First-principles data

With hybrid DFT (HSE06), we obtain for Pd2TaHf3Sb6 in Fmm2, No. 42 a computed E_g of 0.00 eV.
Calculations on GaCuSrBa in R3m, No. 160 with PET-MAD-S 1.6 (machine-learned potential) yield a bulk modulus of 17 GPa.